Simulation summary

| crystal | space group | theory | result |
|---|---|---|---|
| Sr2Ca3Ga2 | C2/m | r2SCAN meta-GGA | Ga 4s orbital occupancy per atom 1.7; occupied Ga 4s band center relative to the Fermi level -5.65 eV; Ga 4p orbital occupancy per atom 3.5; occupied Ga 4p band center relative to the Fermi level -0.97 eV |
| CrCo | Pm-3m | r2SCAN meta-GGA | Cr 3d orbital occupancy per atom 5.2; occupied Cr 3d band center relative to the Fermi level -2.05 eV; Co 3d orbital occupancy per atom 7.7; occupied Co 3d band center relative to the Fermi level -2.32 eV |
| RbMnUTe3 | P2_1/m | r²SCAN+rVV10 | Rb 4p orbital occupancy per atom 6.0; occupied Rb 4p band center relative to the valence band maximum -12.33 eV; Mn 3d orbital occupancy per atom 5.4; occupied Mn 3d band center relative to the valence band maximum -4.12 eV; U 6d orbital occupancy per atom 2.2; U 5f orbital occupancy per atom 3.1 |
| Rb3Ce3USe8 | R-3m | r²SCAN+rVV10 | Rb 4p orbital occupancy per atom 6.0; occupied Rb 4p band center relative to the valence band maximum -11.61 eV; Ce 5d orbital occupancy per atom 1.7; Ce 4f orbital occupancy per atom 1.2; occupied Ce 4f band center relative to the valence band maximum -0.25 eV; U 6d orbital occupancy per atom 2.3 |
| ThICl | P2_1/m | r²SCAN+rVV10 | Th 6d orbital occupancy per atom 2.7; Th 5f orbital occupancy per atom 0.5; occupied Th 5f band center relative to the valence band maximum -2.06 eV; I 5p orbital occupancy per atom 5.1; occupied I 5p band center relative to the valence band maximum -3.51 eV; Cl 3p orbital occupancy per atom 5.2 |
| Sr5Sn2Sb | I4/mcm | r2SCAN meta-GGA | Sb 5p orbital occupancy per atom 4.9; occupied Sb 5p band center relative to the valence band maximum -2.05 eV |
| YVO3 | P21/c | r²SCAN+U | Y 4d orbital occupancy per atom 1.2; occupied Y 4d band center relative to the valence band maximum -4.68 eV; V 3d orbital occupancy per atom 3.1; occupied V 3d band center relative to the valence band maximum -2.45 eV; O 2p orbital occupancy per atom 5.0; occupied O 2p band center relative to the valence band maximum -4.17 eV |